Calculations on Ni3Fe [Pmmn] (-3% biaxial strain in the (001) plane) with EAM (force field) yield a strain energy E<sub>s</sub> of 15.43 meV per atom and an average in-plane stress (tensile positive) of -7.487 GPa.

With SevenNet-0 (machine-learned potential), we obtain for RuIrO4 [Pmn21] (+2.4% biaxial strain in the (001) plane, other dimensions held) a strain energy E<sub>s</sub> of 21.80 meV per atom and an average in-plane stress (tensile positive) of 12.67 GPa.

Calculations on In<sub>3</sub>Ga<sub>2</sub>BSb<sub>6</sub> [P3m1] ((11-20)-plane biaxial strain: +2%) with PBEsol yield a strain energy E<sub>s</sub> of 6.333 meV per atom and an average in-plane stress (tensile positive) of 1.872 GPa.

Calculations on Hf<sub>2</sub>Pt<sub>2</sub>S<sub>3</sub>Se<sub>5</sub> [P3m1] (-1% axial strain in the [1-100] direction) with r²SCAN+D3(BJ) yield a strain energy E<sub>s</sub> of 0.990 meV per atom and a σ (uniaxial, tension positive) of -1.363 GPa.